Relaxed structures from a DFT study of Nb on Hf's site next to S on O's site in HfO2 (P21/c); on the O site with 3 Hf at a mean 2.08 Å

They can include metastable forms, forms that only their symmetry keeps from distorting, and reference structures, such as a clean host or a free molecule. Many lattices were held, and may come from another functional. Learned potentials proposed many of the starting structures, and made any amorphous part.

A supercell with the defect (47 Hf, 1 Nb, 95 O and 1 S atoms, net moment 1 μB), relaxed in HSE06:
144
Lattice="-4.2489 10.3633 -5.2169 4.2489 10.3633 5.2169 11.0918 -5.1816 -5.2374" pbc="T T T"
Nb 7.534 5.532 -8.946
O 6.041 6.583 -7.889
O 6.639 3.884 -7.742
O 6.657 9.057 -7.737
O 8.486 0.882 -7.054
O 8.389 6.015 -7.084
O 3.346 6.015 -7.03
O 8.469 11.231 -7.032
Hf 5.087 10.159 -6.76
Hf 5.07 4.963 -6.744
Hf 7.307 2.393 -6.332
Hf 2.225 7.561 -6.346
Hf 7.283 7.575 -6.308
O -1.041 8.392 -6.241
O 9.034 3.48 -6.101
O 3.946 8.618 -6.055
O 9.032 8.629 -6.065
O 9.006 -1.713 -6.047
O 3.909 3.444 -6.024
O 10.85 1.281 -5.37
O 0.696 6.356 -5.373
O 10.787 -3.914 -5.343
O 5.74 1.259 -5.344
O 5.735 6.429 -5.315
O 10.838 6.448 -5.348
O 0.642 11.62 -5.326
O 5.74 11.617 -5.344
O 10.873 11.634 -5.343
O 6.223 3.92 -5.12
O 1.186 9.051 -5.133
O 6.223 9.108 -5.115
O 8.046 1.74 -4.45
O 2.935 6.897 -4.416
O 8.05 6.903 -4.445
O 2.935 12.064 -4.415
O 8.045 12.092 -4.425
O -2.368 12.318 -4.333
Hf 9.737 -2.33 -4.153
Hf 9.769 2.814 -4.171
Hf -0.31 7.77 -4.227
Hf 9.762 7.996 -4.158
Hf 4.649 13.154 -4.155
Hf 9.765 13.189 -4.161
Hf 4.669 2.783 -4.142
Hf 4.647 7.984 -4.137
Hf -0.499 13.179 -4.124
S -1.421 9.859 -3.953
Hf 6.858 0.227 -3.705
Hf 11.986 0.231 -3.714
Hf 1.82 5.337 -3.695
Hf 6.87 5.397 -3.703
Hf 11.983 5.4 -3.704
Hf 1.728 10.561 -3.69
Hf 6.875 10.583 -3.701
Hf 11.988 10.587 -3.713
Hf 6.869 15.76 -3.715
O 8.587 -0.838 -3.433
O 3.52 4.302 -3.413
O 8.599 4.323 -3.446
O 3.47 9.492 -3.425
O 8.595 9.5 -3.432
O 3.482 14.67 -3.442
O 8.587 14.683 -3.433
O 5.3 1.326 -2.718
O 10.417 1.352 -2.749
O 0.24 6.45 -2.737
O 5.305 6.513 -2.716
O 10.414 6.527 -2.745
O 5.305 11.687 -2.729
O 10.428 11.721 -2.737
O 0.226 11.768 -2.674
O 5.307 16.875 -2.747
O 5.803 -1.332 -2.521
O 0.679 3.83 -2.502
O 5.805 3.839 -2.5
O 10.896 3.852 -2.519
O 0.663 8.988 -2.483
O 5.784 9.021 -2.505
O 10.901 9.042 -2.518
O 0.662 14.229 -2.498
O 5.786 14.19 -2.515
O 7.617 0.872 -1.823
O 2.516 6.021 -1.795
O 7.611 6.049 -1.815
O 12.713 6.045 -1.818
O 2.487 11.207 -1.799
O 7.613 11.222 -1.81
O 2.463 16.32 -1.79
O 2.467 0.822 -1.741
Hf 4.224 15.291 -1.565
Hf 4.198 -0.253 -1.489
Hf -0.897 4.965 -1.534
Hf 4.245 4.958 -1.517
Hf 9.328 4.963 -1.543
Hf 4.215 10.146 -1.538
Hf 9.335 10.146 -1.539
Hf -0.888 10.193 -1.501
Hf -0.891 15.349 -1.525
Hf 1.323 2.393 -1.072
Hf 6.436 2.361 -1.082
Hf 11.549 2.381 -1.1
Hf 1.344 7.549 -1.085
Hf 6.442 7.559 -1.082
Hf 11.54 7.559 -1.101
Hf 6.439 12.728 -1.082
Hf 1.333 12.752 -1.085
Hf 1.368 17.909 -1.107
O 3.063 3.425 -0.828
O 8.16 3.452 -0.818
O 13.263 3.453 -0.834
O 3.063 8.625 -0.811
O 8.164 8.635 -0.819
O 3.075 13.785 -0.823
O 4.877 6.433 -0.108
O 9.979 6.436 -0.136
O 4.874 11.604 -0.111
O 5.34 3.919 0.114
O 10.465 3.924 0.093
O 0.203 3.97 0.093
O 0.239 9.125 0.11
O 5.36 9.107 0.114
O 10.462 9.115 0.093
O 0.239 14.297 0.113
O 5.365 14.254 0.11
O 0.199 19.529 0.099
O 2.058 6.931 0.812
O 7.171 6.919 0.82
O 12.273 6.927 0.795
O 2.057 12.092 0.808
O 7.172 12.097 0.82
O 2.107 17.265 0.793
Hf 3.795 7.991 1.081
Hf 8.894 7.999 1.084
Hf 3.791 13.154 1.082
Hf 6 5.385 1.524
Hf 6.013 10.574 1.534
O 2.648 4.389 1.781
O 2.619 9.502 1.798
O 7.754 9.546 1.777
O 2.62 14.679 1.79
O 4.451 6.534 2.501
O 4.436 11.694 2.506
O 4.932 9.026 2.722
Hf 3.346 10.14 3.679
